First-principles data

compound	symmetry	case	theory	remark	result
H interstitial in 4:2:3 (In:Ga:Zn) amorphous In-Ga-Zn oxide	-	168-atom supercell, sample 2	HSE06 (relaxed in HSE06) + transition-state theory with r²SCAN prefactors	a learned potential made the glass; the activation energy is too high, to judge by measurements	activation energy of the defect's diffusivity (charge +1, 100 to 400 °C) 1.49 eV; log10 of the diffusivity's Arrhenius prefactor in cm²/s (charge +1, 100 to 400 °C) -0.7
HfSiO4	I41/amd	Si on Hf's site, charge +1, spin 1/2, about C1 symmetry, nucleus: O with 2 Si at 1.69 to 1.79 Å and 1 Hf at 2.52 Å, 2.64 Å from the atom with the most spin	r²SCAN on HSE06 geometries	a lower, rearranged state exists	quadrupole coupling eQVzz/h of ¹⁷O -6.18 MHz; net spin on the atom (in its Voronoi cell) 0.027 electrons
surface step RhCl3* + Al* → RhCl2* + AlCl* on the (111) face of rhodium	-	-	r²SCAN+rVV10//rev-vdW-DF2	this method puts whole depositions too far uphill; the slab's lower magnetic state isn't used	reaction energy (each species adsorbed separately) -0.90 eV
gaseous In(OEt)3	-	name: triethoxoindium	binary-encounter-Bethe (BEB) theory on Hartree-Fock orbitals with an ωB97M-V threshold	not checked against measurements	total electron-impact ionization cross section at 70 eV 24.2 Å²; total electron-impact ionization cross section at 100 eV 24.2 Å²; total electron-impact ionization cross section at 200 eV 20.1 Å²; total electron-impact ionization cross section at 500 eV 12.2 Å²; total electron-impact ionization cross section at 1000 eV 7.53 Å²
BN (boron nitride)	F-43m	V_N, charge state +1	r2SCAN meta-GGA	a lower structure may have been missed; this charge state may not be the stable one	distance from the vacant site to B (the 4 nearest B) 1.66 Å
wurtzite cadmium selenide	P63mc	ruthenium at an interstitial site	r²SCAN+rVV10 with HSE06 band edges	a lower state may be missing	highest stable charge 2 e; lowest stable charge 0.00 e
Mo/Si-terminated tetragonal MoSi2(110) with one Si atom 2.3 Å below the surface replaced by B	-	-	rev-vdW-DF2	-	height of B above the clean surface's top atoms -2.23 Å; displacement of B from the lattice site 0.23 Å; distance from B to the nearest Mo 2.31 Å; distance from B to the nearest Si 2.33 Å; Bader charge of B -0.53 e; largest displacement of a host atom 0.30 Å
α-alumina	R-3c	carbon at an interstitial site, spin-polarized, total moment 0 μB at charge state +2 and 1 μB at charge state +1, not the lowest-energy structure but a metastable one at charge state +2	HISS	the same atoms are lower as another defect; one charge is never the lowest (negative U)	mass-weighted displacement ΔQ between the charge states (+2/+1) 3.41 amu^½ Å; largest displacement of an atom between the charge states (+2/+1) 0.55 Å